Simulation summary

4H-SiC (P63mc) doped with manganese to 3.0×10²¹ cm⁻³ (6.25% of the silicon sites), periodic array of neutral dopants, site beside 4 C (quasi-cubic), at the undoped r2SCAN lattice, site symmetry 3m, no spin-orbit coupling by r2SCAN meta-GGA (remark: not checked against measurements; another form is close in energy, and other methods may prefer it) -> mean energy of the second-lowest minority-spin Mn d level in the conduction band above the valence band edge 4.66 eV, E<sub>min</sub> − E<sub>VBM</sub> of the second-lowest minority-spin Mn d level in the conduction band 3.77 eV, top of the second-lowest minority-channel Mn d-like state in the conduction band above the VB edge 5.55 eV, fractional occupancy of the second-lowest Mn d-derived level in the conduction band, minority spin 0.0 %, Mn weight of the second-lowest minority-spin Mn d state in the conduction band 34 %